Simulation summary

[r²SCAN] intermetallic NiPdAuZn₃ in I4/mmm, no. 139 (remark: doubtful: the cell and its end members may not have kept one structure): ΔH_mix relative to NiAu₂Zn₃ (P4/mmm) and NiPd₂Zn₃ (P4/mmm) = -4.134 meV per atom